First-principles data

dissociative ionization of gaseous WOF4 into WOF3 + F⁺ + 2 e⁻ by electron impact / ωB97M-V//ωB97X-D3(BJ) (remark: not checked against measurements) / thermochemical threshold at 0 K 22.90 eV